Calculated properties

According to rev-vdW-DF2, the reaction CH3OH* → CH3* + OH* on Rh(211) precovered with 1.7 acac per nm² (1.78 nm² cell, acac: acetylacetonate) has a C–O distance in the transition state, breaking bond of 1.89 Å, a rigid-slab imaginary frequency at the first-order saddle point, given as a positive number of 533 cm-1, a transition-state net Bader charge of the adsorbate of -0.12 e and a ΔZPE‡ (forward) of -0.13 eV. According to rev-vdW-DF2, CH3OH* → CH3* + OH* on Mo(110) precovered with 8.9 Cl atoms/nm² (1.12 nm² cell) (remark: the layer rearranges into a higher form than its reference, and a lower one may exist) has a C–O distance in the transition state, breaking bond of 2.15 Å, a rigid-slab imaginary frequency at the first-order saddle point, given as a positive number of 380 cm-1, a transition-state net Bader charge of the adsorbate of -0.34 e and a ΔZPE‡ (forward) of -0.11 eV. According to rev-vdW-DF2, the surface reaction HCHO* → CH2* + O* on the (0001) face of ruthenium at an initial methylcyclopentadienyl (MeCp) coverage of 1.9 nm⁻² (1.59 nm² cell) has a C–O distance in the transition state, breaking bond of 2.04 Å, a rigid-slab imaginary frequency at the first-order saddle point, given as a positive number of 436 cm-1, a transition-state net Bader charge of the adsorbate of -0.93 e and a ΔZPE‡ (forward) of 0.00 eV. At the rev-vdW-DF2 level, the reaction CO2* → CO* + O* on Si-terminated tetragonal MoSi2(112) precovered with 9.7 CO per nm² (1.24 nm² cell) (remark: the layer has a lower arrangement that the search missed; the surface itself rearranges; the layer rearranges into a higher form than its reference, and a lower one may exist; may include a further rebuilding of the surface) shows a C–O distance in the transition state, breaking bond of 1.78 Å, a rigid-slab imaginary frequency at the first-order saddle point, given as a positive number of 226 cm-1 and a transition-state net Bader charge of the adsorbate of -1.55 e. According to rev-vdW-DF2, CCHCH2O* dissociation to CH2CHC* + O* at the (111) surface of platinum has a C–O distance in the transition state, breaking bond of 2.19 Å, a rigid-slab imaginary frequency at the first-order saddle point, given as a positive number of 264 cm-1, a transition-state net Bader charge of the adsorbate of -0.64 e and a ΔZPE‡ (forward) of -0.06 eV.